Calculated properties

Task: estimate the r2SCAN ΔSCF on r2SCAN+rVV10 geometries result for a surface Ti atom (bonded to 7 Si, and to O of the adsorbate; level with the adsorbate-free surface's top heavy atom) beside intact adsorbed acetone on clean C54 TiSi$_{2}$(001) surface (coverage 0.64 per nm²) (remark: its lab check passed, but had no case like this; the thin slab distorts; the surface is metastable, as it has a lower form).
Answer: Ti 2p3/2 binding energy shift relative to the substrate peak 0.58 eV, Ti 2p3/2 XPS shift due to initial-state effects, measured from the substrate's own peak 0.91 eV and screening component of the substrate-referenced titanium 2p3/2 binding-energy shift -0.33 eV

Q: What does r2SCAN ΔSCF on r2SCAN+rVV10 geometries give for a surface Ti atom (bonded to 5 N, and to F of the adsorbate; 0.2 Å above the adsorbate-free surface's top heavy atom) beside the adsorbed product of the step MoF6 → MoF5* + F* on clean TiN(100) slab (coverage 0.86 per nm²) (remark: its lab check passed, but had no case like this; the program warned about the relaxation's electronic state; may be in another magnetic state; the product may have lower forms; may include a change of magnetic state)?
A: The Ti 2p3/2 binding energy shift relative to the substrate peak is -0.25 eV and the screening component of the substrate-referenced titanium 2p3/2 binding-energy shift is -1.08 eV.

Task: estimate the PBEsol ΔSCF on r2SCAN+rVV10 geometries result for a surface Ti atom (bonded to 5 O, and to N of the adsorbate; 1.5 Å below the adsorbate-free surface's top heavy atom) beside the adsorbed product of the step O-H* + O-Ti(NMe2)3* → (O)2Ti(NMe2)2* + HNMe2 (earlier: Ti(NMe2)4 binds at O-H and loses NMe2 as HNMe2) on hydroxylated anatase TiO$_{2}$ (001) facet with 4.7 singly coordinated OH groups per nm² (coverage 0.78 per nm²) (remark: its lab check passed, but had no case like this; the real surface's full reconstruction is left out; the product may have lower forms; less sure, as electrons probably drifted into a level that the hole pulls down; less sure for a transition metal in a compound).
Answer: Ti 2p3/2 binding energy shift relative to the substrate peak -0.36 eV